Computed values

Task: estimate the PET-MAD-S 1.6+D3(BJ) (machine-learned potential) result for Lu₃Se₂SF₃ (R32, no. 155).
Answer: C44 48.74 GPa, ν (Hill average) 0.291, polycrystalline longitudinal sound velocity 4.533 km s⁻¹, transverse wave speed c_T in a polycrystalline solid 2.462 km s⁻¹ and elastic Debye temperature θ_D 320.0 K

Q: What does GW (G₀W₀@r2SCAN) give for CdMg₂S₂Se (R3m, no. 160) (at 4 GPa)?
A: The calculated min. direct gap is 3.163 eV.

Q: What does GFN1-xTB (tight binding) give for In₅P₄As (I-4m2, no. 119) (remark: without LO-TO splitting)?
A: The top zone-centre optical mode is 353 cm^-1.

Task: estimate the GGA-PBEsol result for KRbAg₂O₄ (Amm2, no. 38) (at 7.5 GPa).
Answer: lowest optical phonon frequency at Γ (imaginary shown as negative) -50.63 cm^-1

Q: What does r²SCAN give for La₆Cu₂SiGeSe₁₄ (P3, no. 143)?
A: The formation energy is -1.7 eV per atom.

Q: What does GGA-PBEsol give for ScAuTe₂ (R-3m, no. 166)?
A: The lowest optical phonon frequency at Γ (imaginary shown as negative) is 43.53 cm^-1.

Q: What does HISS give for WVC2 (Pmm2)?
A: The transverse wave speed c_T in a polycrystalline solid is 4.454 km s⁻¹ and the elastic Debye temperature θ_D is 693.9 K.

Task: estimate the r2SCAN+D3(BJ) result for Mo₃SnS₆Se₂ (P3m1, no. 156).
Answer: formation energy -0.7 eV per atom

Q: What does evGW0@r2SCAN give for Ga₂AlInAs₃Sb (Cm, no. 8) (+2% biaxial strain in the (100) plane, other dimensions held)?
A: The calculated band gap is 0.7 eV.

Q: What does HSE12s give for ruthenium(IV) sulfide (P4₂/mnm, no. 136)?
A: The calculated band gap is 0.0 eV.
Experiment gives RuS2 (Pa-3) a band gap of 1.38 eV.

Q: What does rMGGAC give for MgCd₃S₂Se₂ (Fmm2, no. 42)?
A: The calculated band gap is 2.4 eV.

Task: estimate the GGA-PBEsol result for InBN₂ (P-4m2, no. 115).
Answer: formation energy -0.1 eV per atom